{"formula": "Pt2NiIn", "sg": "I4/mmm", "xc": "DFT (r2SCAN)", "magnetisation [T]": 0.19, "spin polarisation at Fermi level [%]": -47}
{"formula": "monoclinic Cl8Li2NpSr", "sg": "No. 10", "xc": "r2SCAN+U", "magnetisation [T]": 0.11}
{"formula": "U2Co2Al", "sg": "P4/mbm", "xc": "DFT (r2SCAN)", "magnetisation [T]": 0.42, "spin polarisation at Fermi level [%]": 11}
{"formula": "Sr3CeFe2O9", "sg": "P-3m1", "xc": "r2SCAN+U", "magnetisation [T]": 0.47, "spin polarisation at Fermi level [%]": 100}